First-principles data

| crystal | space group | case | functional | remark | result |
|---|---|---|---|---|---|
| 4H-SiC | P63mc | O on C's site next to P on Si's site, 4H polytype, charge +1, on the Si site with 4 C at 1.88 to 1.89 Å and the C site with 4 Si at 1.88 to 1.90 Å | DFT-r2SCAN | - | avg. Bader charge (3 Si sites, 2.3 Å from defect center) 2.80 e; avg. Bader charge (3 C sites, 2.6 Å from defect center) -2.48 e; Q_C (Bader, single atom at r = 2.9 Å from the defect centre) -2.70 e; Q_C (Bader, single atom at r = 3.1 Å from the defect centre) -2.72 e; avg. Bader charge (2 Si sites, 3.3 Å from defect center) 2.72 e; avg. Bader charge (2 C sites, 3.5 Å from defect center) -2.74 e |
| pristine C54 TiSi2(001) | - | surface Si atom (bonded to 2 Si and 5 Ti; 2.2 Å below the surface's top heavy atom; one of 16 alike) | r2SCAN on r2SCAN+rVV10 geometries | the thin slab distorts; the surface is metastable, as it has a lower form | ground-state partial charge on Si from Bader analysis -0.59 e; Q_Bader of Si (final state, incl. core-hole charge) -1.19 e |
| bare Pnma-NiSi(010) (shortest cell edge along b) | - | Si atom (in C2H6ClSi; bonded to 2 C and Cl, and to Si of the surface) of reacted SiMe2Cl2 (split into C2H6ClSi (on Ni and Si) and Cl (on Si)), adsorbate coverage of 0.89 per nm² | r2SCAN on r2SCAN+rVV10 geometries | the thin slab distorts; the surface is metastable, as it has a lower form; other products may be lower | ground-state partial charge on Si from Bader analysis 1.99 e; Q_Bader of Si (final state, incl. core-hole charge) 1.03 e; increase in the adsorbate's Bader electron population with the core hole (an overestimate of the charge transfer) 0.96 |
| α-quartz SiO2 | P3221 | N substituting for O adjacent to S substituting for O (NO–SO), in the q = +1 charge state | DFT-r2SCAN | - | avg. Bader charge (2 Si sites, 1.9 Å from defect center) 3.19 e; Q_O (Bader, single atom at r = 2.6 Å from the defect centre) -1.61 e; Q_O (Bader, single atom at r = 2.7 Å from the defect centre) -1.59 e; Q_O (Bader, single atom at r = 2.8 Å from the defect centre) -1.61 e; Q_Si (Bader, single atom at r = 2.8 Å from the defect centre) 3.13 e; avg. Bader charge (2 O sites, 3.0 Å from defect center) -1.61 e |
| Si(100)-(2×1) with two H atoms per dimer, one at each end | - | surface Si atom (bonded to H and 2 Si, and to C of the adsorbate; 0.1 Å above the adsorbate-free surface's top heavy atom) beside reacted COS (inserted into a surface Si-Si bond), adsorbate coverage of 0.85 per nm² | r2SCAN on r2SCAN+rVV10 geometries | other products may be lower | ground-state partial charge on Si from Bader analysis 1.16 e; Q_Bader of Si (final state, incl. core-hole charge) -0.03 e |
| bare β-Si3N4(0001) | - | surface Si atom (bonded to 3 N, and to N of the adsorbate; 0.2 Å below the adsorbate-free surface's top heavy atom) beside intact adsorbed SiMe3(NMe2), coverage 0.67 per nm² | r2SCAN on r2SCAN+rVV10 geometries | the surface is metastable, as it has a lower form; at best metastable, as a reacted form is lower | ground-state partial charge on Si from Bader analysis 3.02 e; Q_Bader of Si (final state, incl. core-hole charge) 2.87 e |
| Si0.5Ge0.5(100)-(2×1):H with one H per dimer atom | - | Si atom (in C3H9Si; bonded to 3 C, and to Si of the surface) of the adsorbed product of the step Si-H* + SiMe3(NMe2) → Si-SiMe3* + HNMe2, adsorbate coverage of 0.82 per nm² | r2SCAN on r2SCAN+rVV10 geometries | one random arrangement of the alloy; the product may have lower forms | ground-state partial charge on Si from Bader analysis 2.38 e; Q_Bader of Si (final state, incl. core-hole charge) 1.00 e; increase in the adsorbate's Bader electron population with the core hole (an overestimate of the charge transfer) 1.04 |
| orthorhombic Si2N2O | Cmc21 | Si vacancy (VSi), in the q = -4 charge state | DFT-r2SCAN | - | avg. Bader charge (2 Si sites, 2.7 Å from defect center) 3.11 e; Q_N (Bader, single atom at r = 3.1 Å from the defect centre) -2.23 e; Q_Si (Bader, single atom at r = 3.3 Å from the defect centre) 3.12 e; Q_N (Bader, single atom at r = 3.4 Å from the defect centre) -2.21 e; Q_Si (Bader, single atom at r = 3.4 Å from the defect centre) 3.11 e; Q_Si (Bader, single atom at r = 3.8 Å from the defect centre) 3.11 e |
| uncovered (111) face of CoSi2 with a terminal silicon–cobalt–silicon trilayer | - | surface Si atom (bonded to H, 3 Co and Si; level with the adsorbate-free surface's top heavy atom) beside reacted H2 (split into 2 × H (on Co and Si)), adsorbate coverage of 0.91 per nm² | r2SCAN on r2SCAN+rVV10 geometries | other products may be lower | ground-state partial charge on Si from Bader analysis 0.84 e; Q_Bader of Si (final state, incl. core-hole charge) -0.19 e |